Simulation summary

a-HfO$_2$ (6.7 OH/nm²), reaction O-H* + Hf(NMe2)4 → O-Hf(NMe2)3* + HNMe2 (Hf(NMe2)4 = tetrakis(dimethylamido)hafnium) at a full inhibitor layer of benzoic acid (bound by PhCOOH + OH* → C7H5O2* + H2O; 5.0 per nm²), cell footprint 1.19 nm², gas pressure set to 10 Pa by transition-state theory on optB88-vdW//r2SCAN+rVV10 (remark: not checked against measurements; from a constrained structure, not a true saddle; one patch of a glass that a learned potential made; with estimated vibrations) => log10(k/s⁻¹) from the adsorbed state at 250 °C -80.7